Calculated properties

When Li on Ga's site next to Si on Ga's site in wurtzite GaN [P63mc] (charge +1, spin 1, about C1 symmetry, nucleus: Ga with 4 N at 1.92 to 1.95 Å, 1.95 Å from the atom with the most spin) is calculated with hybrid DFT (HSE06), the quadrupole coupling eQVzz/h of ⁶⁹Ga is 13.7 MHz, the field-gradient asymmetry η is 0.54, the net spin on the atom (in its Voronoi cell) is -0.006 electrons, the net s spin on the atom (in its PAW sphere) is -0.006 electrons, the net p spin on the atom (in its PAW sphere) is -0.010 electrons and the net d spin on the atom (in its PAW sphere) is 0.009 electrons.
When a C atom (in C4H12NSi; bonded to 2 H, N and C; one of 2 alike) of the adsorbed product of the step Si-H* + SiH2(NEt2)2 → Si-SiH2(NEt2)* + HNEt2 on dimerized (100) surface of Si$_{0.5}$Ge$_{0.5}$ with (2×1) periodicity and one hydrogen atom adsorbed on each dimer atom (coverage 0.82 per nm²) is calculated with r²SCAN+rVV10 (remark: one random arrangement of the alloy; the product may have lower forms), the shortest bond length C-H is 1.09 Å, the longest bond length C-H is 1.10 Å, the bond length C-N is 1.46 Å, the bond length C-C is 1.53 Å and the height above the adsorbate-free surface's top heavy atom is 4.2 Å.
When HBr/α-cristobalite SiO$_{2}$(101) with 4.9 NH$_{2}$ nm⁻² (coverage 0.61 per nm², reacted: split into Br (unbound) and H (on N), 1 Br-H bond opened) is calculated with HSE06-D3//r²SCAN+rVV10 (remark: not checked against measurements; the surface is metastable, as it has a lower form; other products may be lower), the reactive adsorption energy from the gas (negative if exothermic) is -1.01 eV.
We ran rev-vdW-DF2 on r²SCAN+rVV10 geometries on the reaction Si-O + CH3OH → Si-OCH3 + H-O of one molecule with one Si-O bond in amorphous silicon oxycarbide with 9% C and no H (modelled as Si42C10O64) (at one 1.67 Å bond picked as typical, with the attacked Si bonded to 3 O and 1 C, and the leaving O to 2 Si at an angle of 131° to the bond) (remark: barely checked against measurements; the glass is a bond-switching model; probably about 0.2 eV too low, to judge by coupled cluster on molecules) and found that its transition-state energy (relative to the free gas and the empty glass) is 2.08 eV.
We ran rev-vdW-DF2 on r²SCAN+rVV10 geometries on the reaction Se-Se + HCl → Se-Cl + H-Se of one molecule with one Se-Se bond in GeSe$_{2}$ in the amorphous state (at one 2.34 Å bond picked for a low transition state and for a low product, with the attacked Se bonded to 1 Se and 1 Ge, and the leaving Se to 1 Se and 1 Ge at an angle of 101° to the bond) (remark: barely checked against measurements; a learned potential made the glass; other bonds change too; probably about 0.2 eV too low, to judge by coupled cluster on molecules; the highest of 2 saddles; the attacked bond doesn't fully break) and found that its activation barrier (from the molecule's lowest state beside the bond) is 1.29 eV.
We ran r²SCAN on r²SCAN+rVV10 geometries on a C atom (in C4F5; bonded to F and C, and to O of the surface) of reacted hexafluorobutadiene (split into F (on Ga) and C4F5 (on Ga and O)) on bare (010) β-Ga$_{2}$O$_{3}$ (coverage 0.73 per nm²) (remark: the surface is metastable, as it has a lower form; other products may be lower; less sure, as electrons probably drifted into a level that the hole pulls down) and found that its Bader charge of C (with the core hole, counting its charge) is 0.54 e and its adsorbate's gain of Bader electrons with the core hole (which overstates the charge transfer) is 1.15.
We ran RPBE on tungsten at the coincidence interface of iridium (111) with silicon-terminated 3C-SiC(111) (one solute atom per 0.77 nm², matched at 4:3 surface cells, rotated by 30°, SiC strained by 1.9% and 1.9%) (remark: not checked against measurements; an idealized interface, with no sites tried inside the SiC) and found that its segregation energy from a substitutional site in bulk Ir (negative if bound) (most stable site) is -0.06 eV.
We ran DD-RSH-CAM on Cd on Bi's site in rhombohedral Bi2Te3 [R-3m] and found that its distance from the Cd atom to its nearest neighbour, Te (charge -1) is 2.94 Å and its displacement of the Cd atom from the lattice site (charge -1) is 0.20 Å.
When the fluorine-vacancy pair (FO–VO) in polar orthorhombic HfO$_{2}$ [Pca2$_{1}$] (charge 0, spin 1/2, on the O site with 3 Hf at a mean 2.10 Å and the O site with 4 Hf at a mean 2.18 Å, about C1 symmetry, nucleus: Hf with 6 O at 2.03 to 2.23 Å, 3.35 Å from the atom with the most spin) is calculated with hybrid DFT (HSE06) (remark: the electron may be partly the host's own), the net spin on the atom (in its Voronoi cell) is 0.133 electrons, the net s spin on the atom (in its PAW sphere) is 0.002 electrons, the net p spin on the atom (in its PAW sphere) is 0.004 electrons and the net d spin on the atom (in its PAW sphere) is 0.074 electrons.
When an N atom (bonded to 2 C and Si, and to La of the surface; one of 2 alike) of intact adsorbed SiMe2(NMe2)2 on clean (0001) surface of hexagonal La$_{2}$O$_{3}$ (coverage 0.83 per nm²) is calculated with r²SCAN ΔSCF on r²SCAN+rVV10 geometries (remark: not checked against measurements; a little less sure, as it converged slowly), the core-level N 1s binding-energy shift (relative to N bonded to 2 C and Si in gaseous SiMe2(NMe2)2) is -1.62 eV and the final-state (screening) part of the N 1s shift (relative to N bonded to 2 C and Si in gaseous SiMe2(NMe2)2) is -1.40 eV.
We ran harmonic transition-state theory on r²SCAN+rVV10//rev-vdW-DF2 on cleavage of the bond between Al and N(CH$_{3}$)$_{2}$ in CpAl(N(CH$_{3}$)$_{2}$)2* yielding CpAl(N(CH$_{3}$)$_{2}$)* + N(CH$_{3}$)$_{2}$* on the Al/Ru-terminated RuAl(110) slab (remark: the same calculation in rev-vdW-DF2 missed its lab check on barriers; an adsorbate's ring lies on the surface, and has nearly left its metal; the slab's lower magnetic state isn't used) and found that its log10 of the forward rate constant in s⁻¹ (200 °C) is -0.4, its log10 of the forward rate constant in s⁻¹ (300 °C) is 2.1, its log10 of the forward rate constant in s⁻¹ (400 °C) is 3.8 and its log10 of the backward rate constant in s⁻¹ (300 °C, per site at unit coverages) is 6.3.
We ran ωB97M-V//ωB97X-D3(BJ) on the encounter complex in the gas-phase protolytic reaction of MoO$_{2}$Cl$_{2}$ with CH$_{3}$CH$_{2}$OH yielding MoO$_{2}$(CH$_{3}$CH$_{2}$O)Cl and HCl (singlet) (remark: not checked against measurements) and found that its enthalpy at 298 K relative to the separated reactants is -50.2 kJ/mol.
When a Pbcn Hf$_{0.5}$Zr$_{0.5}$O$_{2}$ (101) slab in vacuum (8 cation layers) (indexed on a 4.9 × 5.7 × 5.2 Å cell, Hf and Zr in alternate planes, with 2 H2O taken up on each face per 41 Å² cell) is calculated with LDA on r²SCAN+rVV10 geometries (remark: the same calculation in r2SCAN+rVV10 missed its lab check; the bare film is only metastable; it may have no barrier to the lower form; only metastable), the energy change from the bare film (per H2O taken up, negative if favorable) is -1.826 eV.
When N_Si close to the HfO$_{2}$–Si(001) interface (2.1 Å into the Si from interface 1, the upper (001) face of Si against HfO2) is calculated with TASK (remark: one site in one model; includes a wider rearrangement of the stack; its depth differs with its charge; the same calculation in HSE06 missed its lab check), the transition level above valence band of Si (+1/0) is 0.13 eV.
When supported Bi_2 cluster on bare β-phase Si$_{3}$N$_{4}$(0001) (lowest form found, unreacted with the surface) is calculated with rev-vdW-DF2 (remark: the same calculation in r2SCAN+rVV10 missed its lab check; the surface is metastable, as it has a lower form), the binding energy per atom against isolated adatoms (positive if bound) is 0.57 eV, the energy to detach one atom as an isolated adatom is 1.15 eV and the binding energy per atom against free atoms (positive if bound) is 3.62 eV.
We ran LDA on r²SCAN+rVV10 geometries on a free-standing (101) film of 6 cation layers cut from tetragonal (P42/nmc) Hf0.5Zr0.5O2 (indexed on a 3.6 × 3.6 × 5.2 Å cell, Hf and Zr in alternate planes, with 2 H2O taken up on each face, doped with 1 Sr for Hf and 1 O vacancy per 45 Å² cell, dopants in the second cation layer at the face with the higher vacuum level before doping) (remark: the same calculation in r2SCAN+rVV10 missed its lab check; includes a lasting rearrangement of the host) and found that its segregation energy from the film's middle (negative if favorable) is -0.497 eV per Sr.